Computed values

We ran r2SCAN on Cl at an interstitial site (Cl(i)) in α-tellurium dioxide in P4_12_12, no. 92 (remark: this charge state isn't settled) and found that its distance from the Cl atom to its nearest neighbour, O (charge +3) is 1.70 Å.